| Crystal | Symmetry | Case | Functional | Remark | Result |
|---|---|---|---|---|---|
| rutile TiO2/ZrO2 (100) superlattice | - | 1 and 1 cation planes in turn, stress-free, space group Cmc21, the ideal rutile cell's axes | r²SCAN+rVV10 | not checked against measurements | unit-cell edge length a 4.718 angstrom; b-axis length 4.718 angstrom; unit-cell dimension c 3.155 angstrom; Vf.u. 35.10 Å³; maximum lattice angle deviation from 90° 1.6 degrees |
| Mo | Im-3m | [110] tensile deformation with full transverse and shear relaxation | r2SCAN | - | volume strain εV in tension at ε = 1% 0.4 %; volume strain εV in tension at ε = 2.5% 1.0 %; volume strain εV in tension at ε = 5% 2.1 %; volume strain εV in tension at ε = 7.5% 3.3 %; volume strain εV in tension at ε = 10% 4.5 %; volume strain εV in tension at ε = 12.5% 5.8 % |
| bare a-Al2O3 | - | reaction Hf(NMe2)4 → Hf(NMe2)3* + NMe2* (Hf(NMe2)4 = tetrakis(dimethylamido)hafnium) at a full inhibitor layer of (dimethylamino)trimethylsilane (bound by SiMe3(NMe2) → SiC4H12N* + CH3*; 0.9 per nm²), 1.11 nm² supercell, gas pressure 10 Pa | transition-state theory on r²SCAN+rVV10 | not checked against measurements; an unconfirmed saddle; one patch of a glass that a learned potential made; the product can fall back, so it assumes a further step that takes 1 s; with estimated vibrations | log10 of the net turnover frequency in s⁻¹ at 150 °C, neglecting competing reactions -11.7; log10 of the net turnover frequency in s⁻¹ at 250 °C, neglecting competing reactions -13.2; log10 of the net turnover frequency in s⁻¹ at 350 °C, neglecting competing reactions -14.2 |
| CuAu-ordered GaAlAs2 | P-4m2 | N on As's site, an ordered alloy, with the pure elements as reservoirs | HSE06 | not checked against measurements | midgap formation energy 0.88 eV; preferred defect charge q with the electron chemical potential at mid-gap 0.00 e; E_f(q = 0, EF = E_VBM) 0.88 eV |